Compound  Space group  Case  Theory  Remark  Substitution energy E_sub [eV]
K3WO3F3  R3  Rb substituting for K (site 2 of 3), 1 in 12  DFT-PBEsol  -  0.21
NbAu3Te4  P-43m  Mg_Au defect, 1 in 12  DFT (r2SCAN)  -  -0.32
HfScTe4  P2/m  Ti_Hf defect, 1 in 4  HSE06+D3(BJ)  -  0.55
Ag4CaSr3  P4/mmm  Pb_Ag defect, 1 in 16  r2SCAN+SOC  doubtful: it includes the strain energy of another functional's geometry  -1.19
HfPdTe4  P-3m1  I substituting for Te (next to 3 Pd), 1 in 16  OFR2  doubtful: it includes the strain energy of another functional's geometry  0.13
SnS2  I41/amd  C substituting for S, 1 in 16  DFT (r2SCAN)  -  5.32
InSbSe3  -  Ti_In defect in a sheet, 1 in 4  PET-OMat-S (machine-learned potential)  -  -1.28
Ti2Si3Nb2C7  Cm  Ta_Nb defect (site 2 of 2), 1 in 6  r2SCAN+SOC  doubtful: it includes the strain energy of another functional's geometry  -0.20
In6NPSb4  Pmm2  Ge_Sb defect (site 1 of 2), 1 in 8  PET-MAD-S 1.6 (machine-learned potential)  -  0.72
Ga3Sr4Ge  Pmm2  Ca_Sr defect (next to 5 Ga and 2 Ge), 1 in 16  vdW-DF2  -  -0.01
Ga3Al5As8  Pm  Si substituting for Al (site 2 of 5), 1 in 10  MS-PBEl  doubtful: it includes the strain energy of another functional's geometry  2.09
Ag2MgTeSe4  Imma  Li_Mg defect, 1 in 4  DFT (r2SCAN)  -  0.94
palmierite-type Ba3Nb2O8  R-3m  Zr substituting for Ba (4-fold site), 1 in 6  DFT (r2SCAN)  -  4.42
B2 CoAl  Pm-3m  Ge substituting for Co, 1 in 16  SCAN  doubtful: it includes the strain energy of another functional's geometry  2.66
V2CS2  R-3m  As_S defect, 1 in 14  optB88-vdW  doubtful: it includes the strain energy of another functional's geometry  1.50
PtMoHf2Si2  Pmc21  Sn_Si defect (site 1 of 2), 1 in 8  PET-OMat-S (machine-learned potential)  -  1.72